{"formula": "N2OSi2", "sg": "Cmc2_1, #36", "case": "Co_Si center, charge +1, spin 3, about C1 symmetry, nucleus: Co with 1 O at 1.74 Å and 3 N at 1.80 to 1.91 Å, part of the defect and with the most spin", "xc": "DD-PBE0 on HSE06 geometries", "remark": "not checked against measurements", "⁵⁹Co nuclear quadrupole coupling constant [MHz]": 96.0}
{"formula": "HfO4Si", "sg": "I4_1/amd, #141", "case": "Co_Hf center, charge 0, spin 5/2, about Cs symmetry, nucleus: Co with 6 O at 1.98 to 2.12 Å, part of the defect and with the most spin", "xc": "PBEsol on HSE06 geometries", "remark": "not checked against measurements", "⁵⁹Co nuclear quadrupole coupling constant [MHz]": 65.1}
{"formula": "hexagonal La2O3", "sg": "P-3m1", "case": "Co on La's site, charge -1, spin 3/2, about C3v symmetry, nucleus: Co with 4 O at 2.00 to 2.08 Å, part of the defect and with the most spin", "xc": "DD-PBE0 on HSE06 geometries", "remark": "not checked against measurements", "⁵⁹Co nuclear quadrupole coupling constant [MHz]": -92.1}